Calculated properties

LAK on r2SCAN geometries predicts that an O atom (bonded to 2 In, 1 Ga and 1 Zn at 1.82 to 2.53 Å) in InGaZnO4 in a low-density amorphous state at 5.24 g/cm³ (defect-free, melt-quenched sample 8) (remark: such values missed their lab check; a learned potential made the glass) has a quadrupole coupling C_Q of ¹⁷O of -1.96 MHz.
r2SCAN predicts that an O atom (bonded to 3 In and 1 Zn; 2.84 Å from the defect) at an O vacancy (charge +2; the missing O was bonded to 2 In and 1 Zn; nearest metals Zn at 2.0 Å, In at 2.4 Å, In at 2.6 Å, In at 3.1 Å and Zn at 3.1 Å) in amorphous indium gallium zinc oxide with an atomic ratio of In:Ga:Zn = 4:2:3 (remark: such values missed their lab check; a learned potential made the glass; the sign means little, as η is near 1) has a quadrupole coupling C_Q of ¹⁷O of 1.75 MHz and a field-gradient asymmetry η of 0.98.
r2SCAN predicts that an O atom (bonded to 2 Ga and 1 Zn; 3.22 Å from the defect) at interstitial H (charge +1; as a hydroxyl; nearest metals Zn at 2.5 Å, Zn at 2.6 Å, Zn at 2.6 Å, Zn at 2.9 Å and Zn at 3.0 Å) in amorphous In-Ga-Zn oxide (In:Ga:Zn = 1:1:2) (remark: such values missed their lab check; a learned potential made the glass; includes a lasting rearrangement of the glass) has a quadrupole coupling C_Q of ¹⁷O of 6.21 MHz and a field-gradient asymmetry η of 0.20.